Simulation summary

Crystal; Space group; Method; Result
CeRh2O5; Pnma; r²SCAN shifted to the HSE06 gap; "RI (long-wavelength limit) 3.02; optical dielectric constant 9.11; index of refraction n for 589 nm light 4.17; double refraction at long wavelengths 0.083; Δn(589 nm) 0.512; energy at which direct absorption first reaches 1 per micrometre 2.00 eV"
RbKRh2O4; P-6m2; r²SCAN shifted to the HSE06 gap; "RI (long-wavelength limit) 2.31; optical dielectric constant 5.34; index of refraction n for 589 nm light 2.42; double refraction at long wavelengths 0.341; Δn(589 nm) 0.418; reciprocal dispersive power 15"